Calculated properties

monoclinic MgHg2SeTe2 (#8) was studied in PET-MAD-S 1.6 (machine-learned potential), where its cell volume per atom equals 32.8 Å^3/atom.

cubic ordered FeGa0.5Al0.5 (#221) was studied in PBEsol+DMFT, where its largest paramagnetic-state d-shell local moment at long times equals 0.830 μ_B and its maximum equal-time d-shell moment equals 1.874 μ_B.